First-principles data

Crystal; System; Theory; Intrinsic atomic orbital charge on Ta [e]; Intrinsic atomic orbital charge on the glycolate ligand [e]; Mean intrinsic atomic orbital charge per hydroxide ligand [e]; Intrinsic atomic orbital charge on the most positive H [e]
[Ta(C2H2O3)(OH)4]− in water; "distorted octahedral, singlet, ligand bound by 1 alcohol O and 1 carboxyl O; ligand, in any protonation state: glycolate"; ωB97M-V/SMD//B3LYP-D4 with no outer waters; 1.97; -1.14; -0.46; 0.406